Simulation summary

crystal & space group & system & functional & result & measured \\
\hline
C10H6Br2AgI4N2 & P-1 & at 1 GPa & r²SCAN+D3(BJ) & lattice constant a 6.600 Å; lattice constant b 8.455 Å; lattice constant c 8.579 Å; density 3.632 g/cm³; mean distance to the nearest neighbour 1.473 Å & - \\
L12 PtNi3 & Pm-3m & +1% biaxial strain in the (111) plane & PBEsol & lattice constant a 3.615 Å; density 13.04 g/cm³; mean distance to the nearest neighbour 2.542 Å; shortest distance from Pt to its first shell of neighbours 2.542 Å; longest distance from Pt to its first shell of neighbours 2.570 Å; strain normal to the (111) plane -0.662 % & unstrained PtNi3 (cP4, Pm-3m): a = 3.67 Å \\
Cu2Te3Zr & Imm2 & pressure: 2 GPa & r2SCAN & lattice constant a 4.299 Å; lattice constant b 12.69 Å; lattice constant c 6.110 Å; density 5.989 g/cm³; mean distance to the nearest neighbour 2.583 Å; mean distance from the Zr site to its 4 nearest neighbours 2.760 Å & - \\
CoGaLuO4 & Cm & pressure: 6 GPa & r2SCAN & lattice constant a 5.812 Å; lattice constant b 3.351 Å; lattice constant c 8.522 Å; density 7.558 g/cm³; mean distance to the nearest neighbour 1.960 Å; shortest distance from Co to its first shell of neighbours 1.955 Å & - \\